Calculated properties

We ran r2SCAN on PBEsol geometries on Ti<sub>36</sub>Al<sub>24</sub>N<sub>40</sub> in amorphous form (rapidly cooled from the liquid state) (remark: a learned potential made the glass) and found that its density of states at the Fermi level is 0.39 states/(eV atom).